DFT results

crystal & space group & case & functional & remark & result \\
\hline
α-Cu$_2$As$_2$O$_7$ & - & point defect Cl$_{\mathrm{O}}$ (site 1 of 4), 1 of 28 replaced & r2SCAN & not the ground state & calculated maximum gap around the Fermi energy 0.686 eV; calculated HOMO-LUMO energy gap ΔE$_{HL}$ 0.000 eV \\
HfSnS$_4$ & P3m1 & neutral point defect V$_{\mathrm{S}}$ (site 4 of 8), 48 atoms per supercell & HSE06+D3(BJ) & - & calculated maximum gap around the Fermi energy 1.267 eV; calculated HOMO-LUMO energy gap ΔE$_{HL}$ 1.267 eV \\
Sr$_2$AuSb & Fm$\bar{3}$m & neutral point defect V$_{\mathrm{Sr}}$, 32 atoms per supercell & HSE06 & - & calculated maximum gap around the Fermi energy 0.645 eV \\
Ca$_3$VN$_3$ & Cmcm & point defect Cr$_{\mathrm{V}}$, 1 of 4 replaced & HISS & - & calculated maximum gap around the Fermi energy 2.241 eV; calculated HOMO-LUMO energy gap ΔE$_{HL}$ 2.241 eV; total spin moment m$_s$ of the cell 1 Bohr magnetons; largest local magnetic moment (spin contribution) 0.874 Bohr magnetons \\